Mn2Au4Pd3 [C2/m] (in the Mn2Au4Cu3 lattice) was studied in PBEsol+DMFT, where its maximum PM-phase persistent d-shell moment equals 3.937 Bohr magnetons and its instantaneous d-shell moment (maximum over sites) equals 4.024 Bohr magnetons.
NbWCoAl6 [P2] was studied in r2SCAN, where its ρ equals 6.162 g/cm^3, its average nearest-neighbor distance equals 2.554 Å, its a-axis lattice constant equals 4.788 Å, its unit-cell edge length b equals 6.693 Å, its lattice parameter c equals 4.804 Å and its interaxial angle β in the conventional cell equals 119.4 deg.
Ga4BPAs4 [Imm2] was studied in HSE06, where its theoretical energy gap equals 0.96 eV.
CsAuZnSe2 [Cmme] was studied in PBEsol (remark: doubtful), where its conduction-band effective mass equals 0.29 mₑ.